Computed values

Within BEEF-vdW on rev-vdW-DF2 geometries, an ordered monolayer of the phosphonic acid C6H7O3P (R-PO(OH)2 → RPO3H* + H*, R = phenyl, H* on a surface anion) on clean rutile GeO$_2$ (110) surface (2.8 molecules per nm², 1 per cell) (remark: this kind of calculation missed its lab check; sensitive to the slab's thickness; such changes were mostly too negative) is found to have a change in work function on coating (the step in the vacuum level, with no band bending) of -2.53 eV.

Within BEEF-vdW on rev-vdW-DF2 geometries, an ordered monolayer of the phosphonic acid C10H6F17O3P (R-PO(OH)2 → RPO3* + H2, R = 1H,1H,2H,2H-perfluorodecyl) on clean Pt(111) (2.5 molecules per nm², 1 per cell) (remark: this kind of calculation missed its lab check; such changes were mostly too negative) is found to have a change in work function on coating of 0.60 eV.

An ordered monolayer of the carboxylic acid C11H5F17O2 (R-COOH → RCOO* + ½ H2, R = 1H,1H,2H,2H-perfluorodecyl) on clean Nb(110) (2.61 molecules per nm², 1 per cell) was studied in BEEF-vdW on rev-vdW-DF2 geometries (remark: this kind of calculation missed its lab check; such changes were mostly too negative; a carboxylate has bent over, and binds through its carbon too), where its change in work function on coating equals 0.16 eV.

Within rev-vdW-DF2, an ordered monolayer of C6H6O (R-OH → RO* + ½ H2, R = phenyl) on bare Mo(110) (3.58 molecules per nm², 1 per cell) (remark: this kind of calculation missed its lab check; such changes were mostly too negative; a ring has leant over, and binds through its carbons) is found to have a change in work function on coating of -1.21 eV.

An ordered monolayer of the thiol C12H23F3S (R-SH → RS* + ½ H2, R = 12,12,12-trifluorododecyl) on clean Ag(111) (4.63 molecules per nm², 1 per cell) was studied in BEEF-vdW on rev-vdW-DF2 geometries (remark: this kind of calculation missed its lab check; without the metal adatoms that real thiolates bind; such changes were mostly too negative), where its change in work function on coating equals 0.86 eV.

Within rev-vdW-DF2, an ordered monolayer of the carboxylic acid C13H26O2 (R-COOH → RCOO* + ½ H2, R = dodecyl) on bare Cu(110) (4.46 molecules per nm², 2 per cell) (remark: this kind of calculation missed its lab check; such changes were mostly too negative; a thicker slab binds a little more weakly) is found to have a change in work function on coating of -0.48 eV.

An ordered monolayer of the thiol C10H5F17S (R-SH → RS* + ½ H2, R = 1H,1H,2H,2H-perfluorodecyl) on clean Ni(111) (3.21 molecules per nm², 1 per cell) was studied in optB88-vdW on rev-vdW-DF2 geometries (remark: this kind of calculation missed its lab check; such changes were mostly too negative; noisy by about 0.05 eV), where its change in work function on coating equals -0.01 eV.

Within optB88-vdW on rev-vdW-DF2 geometries, an ordered monolayer of the thiol C8H18S (R-SH → RS* + ½ H2, R = octyl) on clean β-Mo$_2$N (001) surface (5.54 molecules per nm², 1 per cell) (remark: this kind of calculation missed its lab check; r2SCAN+rVV10's magnetism here may be an artefact; such changes were mostly too negative; noisy by about 0.05 eV) is found to have a change in work function on coating of -1.32 eV.

Within r²SCAN+rVV10 on rev-vdW-DF2 geometries, an ordered monolayer of the phosphonic acid C4H11O3P (R-PO(OH)2 → RPO3H* + ½ H2, R = butyl) on bare Re(0001) (4.36 molecules per nm², 2 per cell) (remark: this kind of calculation missed its lab check; such changes were mostly too negative) is found to have a change in work function on coating of -2.65 eV.

Within rev-vdW-DF2, an ordered monolayer of the thiol C12H26S (R-SH → RS* + ½ H2, R = dodecyl) on bare RuAl(110) (5.32 molecules per nm², 2 per cell) (remark: this kind of calculation missed its lab check; r2SCAN+rVV10's magnetism here may be an artefact; such changes were mostly too negative) is found to have a change in work function on coating of -1.44 eV.

Within r²SCAN+rVV10 on rev-vdW-DF2 geometries, an ordered monolayer of the alkene C10H20 (C-H* + R-CH=CH2 → C-CH2CH2R*, R = octyl) on H-terminated diamond(111), with one H on each top C atom (3.65 molecules per nm², 1 per cell) (remark: this kind of calculation missed its lab check; such changes were mostly too negative) is found to have a change in work function on coating (the step in the vacuum level, with no band bending) of -0.35 eV.

Within rev-vdW-DF2, an ordered monolayer of the thiol C18H38S (R-SH → RS* + H*, R = octadecyl, H* on a surface anion) on clean RuO$_2$(110) (5.1 molecules per nm², 2 per cell) (remark: this kind of calculation missed its lab check; r2SCAN+rVV10's magnetism here may be an artefact; such changes were mostly too negative; without spin, though the layer may be magnetic) is found to have a change in work function on coating of -2.07 eV.